First-principles data

crystal, case, functional, remark, result
the gas-phase ligand exchange Ni(tmeda)Cl2 + SiH2Cl2 → NiH(tmeda)Cl + SiHCl3, tmeda: tetramethylethylenediamine, r2SCAN-D4//ωB97X-D3(BJ), not checked against measurements; the saddle lies below the separated products, activation enthalpy ΔH‡ at 298 K for the triplet pathway from isolated reactants 24.9 kJ mol⁻¹
gas-phase reaction GaMe2(OtBu) → GaMe2(OH) + Me2C=CH2, -, r2SCAN-D4//PBE0-D3(BJ), not checked against measurements, "HTS − H_reactants at 298 K, single step 228.0 kJ mol⁻¹"
gas-phase reaction CH3NHCH2CH2N(CH3)CH3 → CH3NHCHCH2 + HN(CH3)2, -, RPBE//PBE0-D3(BJ), the same calculation in ωB97M-V missed its lab check on main-group barriers, "transition-state enthalpy relative to reactants at 298 K, one step 241.8 kJ mol⁻¹"
the gas-phase addition Ta((CH3)3CN)(N(CH3)2)3 + NH3 → Ta((CH3)3CNH)(N(CH3)2)3(NH2), -, PBE0-D3(BJ)//ωB97X-D3(BJ), not checked against measurements, ΔH‡(298 K) relative to separated reactants on the singlet surface 48.2 kJ mol⁻¹
the gas-phase reaction BiH2(OiPr) → BiH + iPrOH, -, r2SCAN-D4//PBE0-D3(BJ), not checked against measurements; the products need a change of spin, "HTS − H_reactants at 298 K, single step 135.4 kJ mol⁻¹"
ligand-exchange pathway from RuF₅ + SiH₂Cl₂ to RuClF₄ + SiH₂ClF in the gas phase, -, PBE0-D3(BJ)//ωB97X-D3(BJ), not checked against measurements, 298 K activation enthalpy along the spin-quartet route from the free reactants -53.0 kJ mol⁻¹
"Si(CH₃)₄ + SiH₂ → CH₃SiH₂Si(CH₃)₂CH₃ (insertion, gas phase)", -, r2SCAN-D4//ωB97X-D3(BJ), the same calculation in ωB97M-V missed its lab check on activation energies, ΔH‡(298 K) relative to separated reactants on the singlet surface 13.3 kJ mol⁻¹
gas-phase reaction Ta(NEtMe)5 → TaH(NEtMe)4 + MeN=CHMe, -, PBE0-D3(BJ), not checked against measurements, "HTS − H_reactants at 298 K, single step 159.8 kJ mol⁻¹; one-step activation entropy at 298 K and 1 bar -12 J/(mol K)"
gas-phase silylation reaction IrCl₃ + Si₂H₆ → Ir(SiH₃)Cl₂ + SiH₃Cl, -, CCSD(T)//ωB97X-D3(BJ), "not checked against measurements; strong spin-orbit coupling is left out; its basis overbinds saddles with such heavy atoms, so the barrier is probably too low", activation enthalpy ΔH‡ at 298 K for the triplet pathway from isolated reactants -44.7 kJ mol⁻¹
gas-phase reaction Al(N(CH3)2)2(iPr-amd) → AlH(N(CH3)2)(iPr-amd) + CH3NCH2, "iPr-amd: N,N'-diisopropylacetamidinate", r2SCAN+rVV10//PBE0-D3(BJ), the same calculation in ωB97M-V missed its lab check on main-group barriers, "transition-state enthalpy relative to reactants at 298 K, one step 202.6 kJ mol⁻¹"
the gas-phase reaction La(NHMe)3 → LaH(NHMe)2 + HN=CH2, -, ωB97M-V//PBE0-D3(BJ), not checked against measurements; the saddle lies below the separated products, "HTS − H_reactants at 298 K, single step 122.2 kJ mol⁻¹; one-step activation free energy at 298 K and 1 bar 120 kJ mol⁻¹; one-step activation free energy at 500 K and 1 bar 118 kJ mol⁻¹; one-step activation free energy at 700 K and 1 bar 115 kJ mol⁻¹"
gas-phase reaction Mo(Me-amd)3 + NH3 → Mo(NH2)(Me-amd)2 + HMe-amd, "Me-amd: N,N'-dimethylacetamidinato", r2SCAN-D4//PBE0-D3(BJ), not checked against measurements; the saddle lies below the separated products; the reactants first form a complex; the barrier from the reactants' complex may be much higher, "ΔH‡ (298 K), one step, relative to separated reactants -25.3 kJ mol⁻¹"
gas-phase protolysis Rh(C2H4)2Cp + HCOOH → Rh(C2H4)2(HCOO) + CpH, -, r2SCAN-D4//ωB97X-D3(BJ), "the same calculation in ωB97M-V missed its lab check on activation energies; part of the path wasn't followed, so the barrier may be higher", ΔH‡(298 K) relative to separated reactants on the singlet surface 75.5 kJ mol⁻¹
gas-phase reaction CoCp(C2H4)2 + H2 → CoH(C2H4)2 + CpH, -, PBE0-D3(BJ), not checked against measurements; the products need a change of spin; oxidative addition wasn't searched, "ΔH‡ (298 K), one step, relative to separated reactants 188.0 kJ mol⁻¹; ΔS‡ (298 K, 1 bar), one step, relative to separated reactants -98 J/(mol K)"
gas-phase oxidative addition CoCp(CO) + CH4 → CoH(CH3)Cp(CO), -, CCSD(T)//ωB97X-D3(BJ), "the same calculation in ωB97M-V missed its lab check on activation energies; its basis overbinds saddles with such heavy atoms, so the barrier is probably too low", ΔH‡(298 K) relative to separated reactants on the singlet surface 19.6 kJ mol⁻¹
gas-phase reaction SiF3(NEtMe) → SiHF3 + MeN=CHMe, -, CCSD(T)//PBE0-D3(BJ), not checked against measurements, "HTS − H_reactants at 298 K, single step 304.3 kJ mol⁻¹"
gas-phase reaction MoO2Br2 + SiH3OH → MoO(OSiH3)(OH)Br2, "second reactant: a molecular model of a lone silanol, in its smallest model; surface modeled: silica", PBE0-D3(BJ)//ωB97X-D3(BJ), not checked against measurements, ΔH‡(298 K) relative to separated reactants on the singlet surface 55.1 kJ mol⁻¹
gas-phase reaction Mo(EtCp)(CO)2(NO) + H2 → MoH(CO)2(NO) + EtCpH, -, PBE0-D3(BJ), not checked against measurements; the saddle lies below the separated products; oxidative addition wasn't searched, "ΔH‡ (298 K), one step, relative to separated reactants 225.5 kJ mol⁻¹; ΔS‡ (298 K, 1 bar), one step, relative to separated reactants -108 J/(mol K)"
gas-phase reaction Sc(NMe2)3 → ScH(NMe2)2 + MeN=CH2, -, r2SCAN-D4//PBE0-D3(BJ), not checked against measurements; the saddle lies below the separated products, "HTS − H_reactants at 298 K, single step 106.3 kJ mol⁻¹"
ligand-exchange reaction Si(CH₃)₃(N(CH₃)₂) + AlH₃ → SiH(CH₃)₂(N(CH₃)₂) + AlH₂(CH₃) in the gas phase, -, ωB97M-V//ωB97X-D3(BJ), not checked against measurements, ΔH‡(298 K) relative to separated reactants on the singlet surface 66.5 kJ mol⁻¹
gas-phase abstraction reaction of SiH(CH₃)₃ with OH to give SiH(CH₂)(CH₃)₂ and H₂O, -, PBE0-D3(BJ)//ωB97X-D3(BJ), the same calculation in ωB97M-V missed its lab check on activation energies, doublet TS enthalpy relative to isolated reactants (T = 298 K) -13.8 kJ mol⁻¹
gas-phase reaction CH2CHOH → CH2CO + H2, -, ωB97M-V//PBE0-D3(BJ), this method missed its lab check on main-group barriers, "transition-state enthalpy relative to reactants at 298 K, one step 351.7 kJ mol⁻¹"
gas-phase reaction CH3C(O)OH + cyclo[CH2SiH2CH2SiH2] → CH3SiH2CH2SiH2OC(CH3)O, second reactant: a molecular model of a carbosilane ring of two Si; surface modeled: a low-k organosilicate, CCSD(T)//ωB97X-D3(BJ), not checked against measurements, ΔH‡(298 K) relative to separated reactants on the singlet surface 103.8 kJ mol⁻¹
the gas-phase reaction NHCHCHNH → NHCHCN + H2, -, CCSD(T)//PBE0-D3(BJ), the same calculation in ωB97M-V missed its lab check on main-group barriers, "transition-state enthalpy relative to reactants at 298 K, one step 401.5 kJ mol⁻¹"
gas-phase reaction GeMe3(OtBu) → GeMe3(OH) + Me2C=CH2, -, CCSD(T)//PBE0-D3(BJ), not checked against measurements, "HTS − H_reactants at 298 K, single step 250.6 kJ mol⁻¹"
the gas-phase reaction cyclo[C(CH(CH3)2)CH2CH2CH(CH3)CH2CH] → cyclo[C(CH(CH3)2)CHCH2CH(CH3)CHCH] + H2, -, r2SCAN+rVV10//PBE0-D3(BJ), the same calculation in ωB97M-V missed its lab check on main-group barriers, "transition-state enthalpy relative to reactants at 298 K, one step 233.8 kJ mol⁻¹"
gas-phase reaction IrCp(cod) + NH3 → Ir(NH2)(cod) + CpH, "cod: 1,5-cyclooctadiene", ωB97M-V, not checked against measurements; the saddle lies below the separated products; the barrier from the reactants' complex may be much higher, "ΔH‡ (298 K), one step, relative to separated reactants 150.4 kJ mol⁻¹; ΔG‡ (298 K, 1 bar), one step, relative to separated reactants 200 kJ mol⁻¹; ΔG‡ (500 K, 1 bar), one step, relative to separated reactants 233 kJ mol⁻¹; ΔG‡ (700 K, 1 bar), one step, relative to separated reactants 267 kJ mol⁻¹; ΔS‡ (298 K, 1 bar), one step, relative to separated reactants -166 J/(mol K)"
the gas-phase reaction TiEt(OMe)3 → TiH(OMe)3 + C2H4, -, r2SCAN-D4//PBE0-D3(BJ), not checked against measurements, "HTS − H_reactants at 298 K, single step 146.9 kJ mol⁻¹"
gas-phase reaction Mo(O)HCl2 → MoOCl + HCl, -, CCSD(T)//PBE0-D3(BJ), not checked against measurements; a large T1 diagnostic; the program warned about an electronic state; the products need a change of spin, "HTS − H_reactants at 298 K, single step 240.5 kJ mol⁻¹"
gas-phase reaction NbCl5 + H2O → NbCl4(OH) + HCl, -, ωB97M(2)//PBE0-D3(BJ), not checked against measurements; the barrier from the reactants' complex may be much higher, "ΔH‡ (298 K), one step, relative to separated reactants 12.4 kJ mol⁻¹"
protonolysis reaction TiBr₄(g) + H₂O₂(g) → Ti(OOH)Br₃(g) + HBr(g), -, CCSD(T)//ωB97X-D3(BJ), "the same calculation in ωB97M-V missed its lab check on activation energies; its basis overbinds saddles with such heavy atoms, so the barrier is probably too low", ΔH‡(298 K) relative to separated reactants on the singlet surface 20.4 kJ mol⁻¹
protonolysis reaction SiCl(CH₃)₃(g) + HCOOH(g) → Si(CH₃)₃(OCHO)(g) + HCl(g), -, PBE0-D3(BJ)//ωB97X-D3(BJ), the same calculation in ωB97M-V missed its lab check on activation energies, ΔH‡(298 K) relative to separated reactants on the singlet surface 92.3 kJ mol⁻¹